Calculated properties

When a vanadium-on-Ga substitution in β-gallium sesquioxide (charge +1, spin 1/2, on the Ga site with 6 O at a mean 2.00 Å, about Cs symmetry, nucleus: Ga with 6 O at 1.93 to 2.08 Å, 3.07 Å from the atom with the most spin, mean of 2 alike) is calculated with PBEsol on HSE06 geometries (remark: the isotropic part lacks core polarization), the Fermi contact term for ⁶⁹Ga is 146 MHz and the b(⁶⁹Ga) (axial hf term, A∥ = a + 2b) is 2.51 MHz.
We ran r2SCAN on HSE06 geometries on C on O's site next to Zr on Hf's site in HfO2 [Pca21] (charge +1, spin 1/2, on the O site with 4 Hf at a mean 2.18 Å, about C1 symmetry, nucleus: Zr with 7 O at 1.97 to 2.80 Å and 1 C at 2.25 Å, part of the defect, 2.25 Å from the atom with the most spin) (remark: the electron may be partly the host's own; the isotropic part lacks core polarization; in a test radical the isotropic part was over 25% off the all-electron value) and found that its b(⁹¹Zr) (axial hf coupling, A∥ = a + 2b) is -0.47 MHz.
When a F-on-O substitution paired with a Mg-on-Al substitution (FO–MgAl) in rhombohedral lanthanum aluminium oxide [R-3c, rhombohedral] (most stable geometry for each charge state) is calculated with hybrid DFT (HSE06) (remark: rough, as the host's stress is far from linear; the supercell may bias an open shell's anisotropy; not checked against measurements), the linear strain dependence of the formation energy under in-plane biaxial tension on (001), defect charge +1, Fermi level pinned at the valence band edge is -199 meV/%, the lowest slope of formation energy vs. tensile strain among defect orientations, uniaxial stress along [100], charge +1, Fermi level at the valence band maximum is -50 meV/% and the max ∂E_form/∂ε for [100] uniaxial stress, tension positive, maximum taken over orientations, charge state q = +1, ε_F = VBM is -38 meV/%.
We ran DFT (r2SCAN) on an In atom (bonded to 6 O; to 5 O without the defect; 2.67 Å from the defect) at two interstitial H from a split H2 (charge 0; as one H on metal and a hydroxyl; the metals nearest to either H are In at 1.8 Å, Ga at 2.3 Å, In at 2.7 Å, In at 2.7 Å and In at 2.8 Å) in a-In-Ga-O (cation ratio In:Ga = 1:1) (remark: not checked against measurements; a learned potential made the glass; with the core hole its sign may differ) and found that its initial-state In 1s core-level shift (CLS) from the mean In binding energy in the defect-free film is 0.40 eV and its initial-state In 1s core-level binding energy shift relative to the same atom in the defect-free structure is 0.34 eV.
We ran PBEsol on r2SCAN geometries on a Fe-on-Ir substitution (FeIr) in iridium(IV) oxide (IrO2) [P42/mnm, tetragonal] (rich limits from the elemental reference phases or the onset of spontaneous vacancy formation, neglecting secondary compound phases) (remark: not checked against measurements) and found that its Fe impurity formation energy in the Ir-rich limit, referenced to bulk Fe is -1.01 eV and its Fe impurity formation energy in the O-rich limit, referenced to bulk Fe is -3.67 eV.
When Be on B's site in cubic BAs [F-43m] (charge -1) is calculated with DFT (r2SCAN) (remark: such values missed their lab check; one k-point can split like atoms by about 0.3 eV), the initial-state contribution to the As 3d XPS binding-energy shift from the pristine crystal, averaged over 4 atoms 2.1 Å from the defect centre is -1.08 eV.
We ran DFT (r2SCAN) on an O vacancy in amorphous In-Nb oxide (In:Nb = 5:1) (remark: a learned potential made the glass; not checked against measurements; the RPA puts such levels lower in energy; single trapped electrons weren't searched, and may be lower in hybrids; at some sites another trap is over 1 eV lower) and found that its site-to-site standard deviation of the ε(+2/0) charge-transition level, both charge states at the same site is 0.29 eV.
When an In atom (bonded to 5 O; 3.67 Å from the defect) at an O vacancy holding two H (charge +2; as one H on metal and a hydroxyl; the missing O was bonded to 4 In; nearest metals In at 2.2 Å, In at 2.2 Å, In at 2.2 Å, In at 2.7 Å and In at 3.8 Å) in a-In-Ga-O (cation ratio In:Ga = 3:1) is calculated with DFT (r2SCAN) (remark: not checked against measurements; a learned potential made the glass; without the cell's charged background, about 0.2 eV higher per unit of positive charge; with the core hole its sign may differ), the initial-state In 1s core-level shift (CLS) from the mean In binding energy in the defect-free film is 0.24 eV and the initial-state In 1s core-level binding energy shift relative to the same atom in the defect-free structure is -0.02 eV.
We ran ωB97M-V/SMD//B3LYP-D4 on the aqueous cleavage of the Si-N bond of Si(OPO(OH)2)(OH)2-NHSiH3 (a cluster model of nitride in phosphoric acid) by F⁻ with NH4⁺ (microsolvated by 3 additional H2O, c(preassociated etchant) = 1 mol/L, associative path) (remark: this method missed its lab check; a deeper minimum may come first, from which it would be higher; ωB97M-V's Si-N barriers are far below those from measured etch rates) and found that its ΔG‡(25 °C, largest rise from reactants or any earlier minimum) is 37.1 kJ/mol and its log10 of the per-bond transition state theory rate in s⁻¹ at 25 °C with 1 M preformed etchant complex is 6.3.
We ran r2SCAN+rVV10 on the removal of one surface atom as GaCl3(g) on Cl-covered In0.5Ga0.5As(110) at a coverage of 5.5 Cl atoms/nm², starting from the clean surface (lateral cell area of 1.46 nm²) (remark: not checked against measurements; a rebuilt layer, which a real surface needn't reach; an upper bound; the alloy is an ordered stand-in) and found that its removal energy of the most easily removed site found, with surface species providing any ligands is 2.58 eV.
We ran r2SCAN+rVV10 on a ferroelectric Pca2_1 Hf0.5Zr0.5O2(001) film sandwiched between Mo(110) electrodes under short-circuit conditions (8 cation planes thick, ordered alloy, bcc Mo strained to fit the film, abrupt single-domain model, polarization counted from cubic fluorite, with 1/2 O removed for each outermost cation at its top interface, at the top electrode) (remark: this method missed its lab check; includes any change in the interface's bonding) and found that its ΔΦ_B for electrons (P away from electrode − P toward electrode) is 0.39 eV and its effective electrode screening length (λ_eff) is 0.033 Å.
When the etch step (*Si)(*SiH)2SiF + HF(g) + NH3(g) → (*SiH)2SiF2 + *SiH + NH3(g) (HF breaking the Si-Si back bond, with NH3 as the proton's relay) on H-Si(110) surface with each top Si atom singly terminated (periodic slab with a lateral area of 1.25 nm²) is calculated with r2SCAN+rVV10 (remark: its k-points omit Γ, so the gap may be too wide), the highest occupied level of the slab relative to the vacuum level before reaction is -5.45 eV, the vacuum-aligned LUMO level of the starting slab is -3.37 eV, the E_HOMO of the reacted slab (E_vac = 0, any gas product removed) is -5.69 eV and the lowest unoccupied orbital energy ε_LUMO of the slab relative to E_vac (post-step, any volatile product removed) is -3.58 eV.
We ran r2SCAN+rVV10 on a bilayer of GaSe-type Ga2SeTe (Te-Ga-Ga-Se from the bottom) on GaSe-type Ga2SeTe (Se-Ga-Ga-Te from the bottom) in AbbA BaaB stacking (sites lettered from the bottom, anions in capitals) (remark: not checked against measurements) and found that its interlayer gap Δz between the interfacial atomic planes is 3.596 Å, its rigid-layer shear mode frequency is 12.6 cm^-1 and its rigid-layer breathing mode frequency is 22.8 cm^-1.
We ran DFT (r2SCAN) on Si at a substitutional site paired with interstitial F (Si_Ge–F_i) in germanium (Ge) (at the measured lattice, charge +1, C1 symmetry, local vibrational mode: the 3rd highest of 4, an asymmetric Ge-Si-Ge stretch) and found that its harmonic frequency is 412 cm^-1, its harmonic frequency calculated in the 64-atom host supercell with one k-point is 407 cm^-1 and its harmonic frequency with the defect's ²⁸Si replaced by ³⁰Si is 401 cm^-1.
When gaseous Ir(CO)2(NO) (name: dicarbonyl(nitrosyl)iridium) is calculated with G0W0@ωB97X-D3(BJ)//ωB97X-D3(BJ) (remark: not checked against measurements), the binding energy of occupied level 1, counted from the highest, with levels of like energy grouped is 8.8 eV, the binding energy of occupied level 2, counted from the highest, with levels of like energy grouped is 9.2 eV, the binding energy of occupied level 3, counted from the highest, with levels of like energy grouped is 9.5 eV, the binding energy of occupied level 4, counted from the highest, with levels of like energy grouped is 9.7 eV, the binding energy of occupied level 5, counted from the highest, with levels of like energy grouped is 10.3 eV and the binding energy of occupied level 6, counted from the highest, with levels of like energy grouped is 16.2 eV.
We ran a mean-field microkinetic model on r2SCAN+rVV10//rev-vdW-DF2 (worse than guessing on published processes) on thermal ALD of Ni on Ni(111) from NiCl2, then Si2H6 (doses: 10 Pa for 2 s then 100 Pa for 10 s, with 5 s purges) (remark: this model missed its lab check; growth may be false or begin too cold, as the functionals may put it too far downhill; some by-products' volatility is assumed; self-limited growth) and found that its net Ni GPC at 300 °C is 24 atoms/nm² and its net Ni GPC at 400 °C is 26 atoms/nm².